Task: estimate the transition-state theory on HSE06-D3(BJ)//r2SCAN+rVV10 with a ωB97M-V cluster correction result for the etch step (*Si)2(*SiH)SiH + NF2(g) → (*Si)2(*SiH)Si• + NHF2(g) (NF2• taking H) on H/Si(100)-(2×1) with H-Si-Si-H dimers (1.18 nm² supercell) (remark: r2SCAN+rVV10 missed its lab check on barriers; semilocal DFT tends to lower or remove radicals' barriers).
Answer: log10 of the forward rate per vacant site (s⁻¹) from the gas at a reactant partial pressure of 1 Torr and 25 °C -7.3, log10 of the forward rate per vacant site (s⁻¹) from the gas at a reactant partial pressure of 1 Torr and 250 °C -3.0, log10 of the forward rate per vacant site (s⁻¹) from the gas at a reactant partial pressure of 1 Torr and 600 °C -0.6 and base-10 logarithm of the first-order rate constant in s⁻¹ for reaction of the adsorbed reactant at 25 °C 1.3